Computed values

| crystal | symmetry | method | volume [Å³ per atom] |
|---|---|---|---|
| IrNi2 | I4/mmm, no. 139 | r2SCAN | 11.8 |
| K2PtAs2 | Cmcm, no. 63 | PBEsol | 27.3 |
| Mg4RhAg3 | P4/mmm, no. 123 | LDA | 16.2 |
| PdCu2Al3 | P4/mmm, no. 123 | r2SCAN | 13.4 |